According to r²SCAN, HgCu2GeSe2Te2 [No. 5] has a lattice parameter a of 12.91 Å, a b-axis length of 5.997 Å and a length of lattice vector c of 5.983 Å.

At the PET-OMAD-S (machine-learned potential) level, Rh-site Cu (Cu(Rh)) (site 2 of 3) in Rh4ScLa2Si3 [No. 21] (substituted fraction x = 1/12) shows a substitutional energy of 1.66 eV.

According to r²SCAN, Si-site Ni (Ni(Si)) (site 2 of 2) in 4H-carborundum [No. 186] (substituted fraction x = 1/16) has a lattice parameter a of 3.077 Å, a length of lattice vector c of 10.12 Å, a ⟨d⟩ from the doped site to its 4 NNs of 1.959 Å and a relative change in mean atomic volume of 0.471 %.

At the optPBE-vdW level, GaAl3Fe6Re6 [No. 42] (remark: doubtful: it includes the strain energy of another functional's geometry) shows a ΔH_f of 0.02 eV atom⁻¹.

According to r²SCAN, MoZrHfO6 [No. 8] has a cell volume per atom of 11.2 Å3/atom.

At the GGA-PBEsol level, NiRhSi4(11-20) [No. 166] (d_slab = 3.9 Å) shows a near-Fermi-level density of states (DOS, window half-width ≈ 0.2 eV) of 0.460 states/eV per atom.

According to HISS, a nanosheet of Sn2HfSe6 [No. 148] (2-layer slab) (remark: doubtful: this k-mesh is coarse for a metal) has an electron affinity χ of 5.61 eV.

According to HSE, a nanosheet of PdN2O6 has a lattice parameter a of 5.742 Å, a b-axis length of 8.168 Å and a distance between the outermost atomic planes of 4.361 Å.

According to DD-r2SCANH, O-site As (As(O)) (site 2 of 2) in LiC2HO2 [No. 2] (substituted fraction x = 1/16) has a calculated widest band gap in the vicinity of the Fermi level of 3.649 eV, a calculated energy gap between occupied and unoccupied states of 3.649 eV, a total magnetic moment per cell of 1 μ_B and a largest local magnetic moment (spin contribution) of 0.456 μ_B.

According to HSE, Ti2W4CN5 [P3m1] has a near-Fermi-level density of states (DOS, window half-width ≈ 0.4 eV) of 0.322 states/eV per atom.

At the r²SCAN level, a neutral O vacancy defect (v(O)) in IrLuBa2O6 [No. 225] (pure-element reservoirs, 30-atom supercell) shows a ΔE_f of 4.06 eV.

At the r2SCAN+SOC level, W-site Hf (Hf(W)) (15-fold site) in W5Si3 (pentatungsten trisilicide) [No. 15] (substituted fraction x = 1/20) shows a near-Fermi-level density of states (DOS, window half-width ≈ 0.4 eV) of 0.488 states/eV per atom.

According to PET-MAD-S 1.6 (machine-learned potential), KBiSSe [Cm] has a cell volume per atom of 29.1 Å3/atom.

At the LDA level, S-site C (C(S)) in Cu3AsS4 [No. 215] (substituted fraction x = 1/16) shows a near-Fermi-level density of states (DOS, window half-width ≈ 0.4 eV) of 0.409 states/eV per atom.

At the LDA level, MoYN3(010) [No. 11] (d_slab = 7.3 Å) shows a calculated E_g^dir of 1.228 eV.

At the GGA-PBEsol level, neutral antisite Zr on the Ru sublattice (Zr(Ru)) in AlIrRuZr [No. 216] (pure-element reservoirs, 32-atom supercell) shows a ΔE_f of 2.37 eV.